First-principles data

crystal, symmetry, functional, remark, enthalpy of formation [eV/atom]
Cu2MnSiSe4, Fmm2, OFR2, doubtful: it includes the strain energy of another functional's geometry, -0.38
LaInSiSn, Pmmm, DFT-HSE06, doubtful: it includes the strain energy of another functional's geometry, -0.40
CdGeN2, R3m, rev-vdW-DF2, -, 0.20
ScPd5As, P4/mmm, AM05, -, -0.72